DFT results

Calculations on diplatinum silicide (Pt2Si) (I4/mmm) with r2SCAN meta-GGA yield a work of adhesion to GaN(10−10) by r2SCAN of 1.55 J/m², an energy of the interface with GaN(10−10) by r2SCAN of 2.03 J/m² and a wetting ratio with GaN(10−10) by r2SCAN of 0.45.